bare ZrN(100) following fluorine adsorption, 19.1 × 10¹⁴ cm⁻² F added, surface unit cell of 0.84 nm² / r2SCAN+rVV10 (remark: a rebuilt layer, which a real surface needn't reach; the slab may be too thin) / mean net atomic charge (Bader) of added F with 2 Zr neighbors -0.74 e / average F–Zr bond length of added F bonded to 2 Zr 2.131 Å
amorphous Si2N2O with 1.7 NH2/nm², 3.4 OH/nm² and 3.4 NH/nm², after uptake of 3.4 HF/nm², surface unit cell of 1.18 nm² / r2SCAN+rVV10 (remark: a rebuilt layer, which a real surface needn't reach; one patch of a glass that a learned potential made; the starting surface has a lower form) / mean net atomic charge (Bader) of added F with 1 Si neighbors -0.88 e / average F–Si bond length of added F bonded to 1 Si 1.597 Å
GaN(10-10) passivated by one OH on each outermost Ga and one H on each outermost N, with 2.0 HF per nm² adsorbed, surface unit cell of 0.99 nm² / r2SCAN+rVV10 (remark: a rebuilt layer, which a real surface needn't reach) / mean net atomic charge (Bader) of added F with 1 Ga neighbors -0.80 e / average F–Ga bond length of added F bonded to 1 Ga 1.858 Å
initially bare monoclinic WO3 (001) surface after exchanging 3.7 O nm⁻² for 2 F apiece, surface unit cell of 1.08 nm² / r2SCAN+rVV10 (remark: a rebuilt layer, which a real surface needn't reach) / mean net atomic charge (Bader) of added F with 1 W neighbors -0.60 e / average F–W bond length of added F bonded to 1 W 1.855 Å
a rearranged form of hydroxylated tetragonal SrTiO3(001), SrO-ended, with OH that bridge two Sr and lattice OH, after replacing 5.0 OH per nm² by Br, 1.21 nm² cell / r2SCAN+rVV10 (remark: a rebuilt layer, which a real surface needn't reach) / mean net atomic charge (Bader) of added Br with 4 Sr neighbors -0.79 e / average Br–Sr bond length of added Br bonded to 4 Sr 3.150 Å
initially bare W(110), after adsorbing 10.6 I per nm², 0.85 nm² cell / r2SCAN+rVV10 (remark: a rebuilt layer, which a real surface needn't reach) / mean net atomic charge (Bader) of added I with 1 W neighbors -0.40 e / average I–W bond length of added I bonded to 1 W 2.925 Å
a rearranged form of bare β-Si3N4(0001), after adsorbing 2.7 H per nm², 1.50 nm² cell / r2SCAN+rVV10 / mean net atomic charge (Bader) of added H with 1 Si neighbors -0.70 e / average H–Si bond length of added H bonded to 1 Si 1.472 Å
α-quartz SiO2(0001) with 9.7 F per nm², after adsorbing 0.7 HF per nm², 1.44 nm² cell / r2SCAN+rVV10 (remark: a rebuilt layer, which a real surface needn't reach) / mean net atomic charge (Bader) of added F with 1 Si neighbors -0.87 e / average F–Si bond length of added F bonded to 1 Si 1.572 Å
Br-exchanged Ge(100)-(2×1):H (one H per dimer atom) with 0.8 H per nm² converted to Br, surface unit cell of 1.28 nm² / r2SCAN+rVV10 / mean net atomic charge (Bader) of added Br with 1 Ge neighbors -0.49 e / average Br–Ge bond length of added Br bonded to 1 Ge 2.348 Å
initially bare Nb(110), after adsorbing 4.3 S per nm², 0.92 nm² cell / r2SCAN+rVV10 / mean net atomic charge (Bader) of added S with 4 Nb neighbors -1.07 e / average S–Nb bond length of added S bonded to 4 Nb 2.598 Å
initially unpassivated silver (100) surface with oxygen adsorbed to an areal density of 12.0 atoms/nm², surface unit cell of 1.33 nm² / r2SCAN+rVV10 (remark: a rebuilt layer, which a real surface needn't reach) / mean q_Bader of added O (bound to 5 Ag, at least one of them > 0.6 Å above the O) -1.01 e / mean oxygen–silver bond length for added oxygen that is 5-fold coordinated by silver and sits over 0.6 Å below at least one of those atoms 2.245 Å
surface formed by adsorbing HCl on bare Cu2O(111) at an areal density of 9.7 nm⁻², surface unit cell of 1.24 nm² / r2SCAN+rVV10 (remark: a rebuilt layer, which a real surface needn't reach) / mean net atomic charge (Bader) of added H with 1 O neighbors 0.63 e / average H–O bond length of added H bonded to 1 O 0.986 Å
4H-SiC(000-1), with one H on each top C atom, after replacing 1.0 H per nm² by F, 0.98 nm² cell / r2SCAN+rVV10 (remark: on the hexagonally stacked one of this polytype's two terraces) / mean net atomic charge (Bader) of added F with 1 C neighbors -0.65 e / average F–C bond length of added F bonded to 1 C 1.461 Å
initially bare InP(110), after adsorbing 4.1 Br per nm², 1.47 nm² cell / r2SCAN+rVV10 (remark: a rebuilt layer, which a real surface needn't reach) / mean net atomic charge (Bader) of added Br with 1 In neighbors -0.55 e / average Br–In bond length of added Br bonded to 1 In 2.555 Å